Crystal  Space group  System  Functional  Remark  Result
TaN  P-6m2, no. 187  V_N–B complex, B next to 6 Ta, including the vacancy's formation, B taken from B2H6 with release of H2, removed N referred to the pure element  r²SCAN+rVV10 on rescaled r²SCAN geometries  not checked against measurements  heat of solution without zero-point correction 3.20 eV; dissolution energy with r2SCAN zero-point correction 2.89 eV
bare (0001) face of ruthenium  -  reaction HfCp(NMe2)3 → Hf(C5H5)(NMe2)2* + NMe2* (HfCp(NMe2)3 = (cyclopentadienyl)tris(dimethylamido)hafnium) at a full inhibitor layer of butylphosphonic acid (bound by BuPO3H2 → PC4H10O3* + ½ H2; 5.7 per nm²), less one molecule per cell,, 1.57 nm² cell  rev-vdW-DF2//r²SCAN+rVV10  not checked against measurements; a surface atom is drawn up, over an unknown barrier; from a constrained structure, not a true saddle; its electronic state is in doubt; the reference layer relaxed to a lower form  energy of the transition state with respect to the separated reactants 7.46 eV; barrier height measured from the adsorbed state 8.02 eV; change in transition-state energy on inhibition, inhibited minus uninhibited, most favourable site on each surface 9.23 eV